{"formula": "Al1 Ga3 P4", "sg": "Pmm2", "xc": "HSE06@PBE", "computed smallest direct gap [eV]": 2.348}
{"formula": "Al2 In1 N4 Y1", "sg": "Cm", "case": "using the YInGa2N4 cell parameters", "xc": "vdW-DF2", "computed smallest direct gap [eV]": 1.468}
{"formula": "S1 Se1 Sn1", "case": "freestanding sheet, +6% equibiaxial in-plane strain", "xc": "PBE", "computed smallest direct gap [eV]": 1.333}
{"formula": "ScAl3N4", "sg": "P-43m", "xc": "HSE06", "computed smallest direct gap [eV]": 4.980}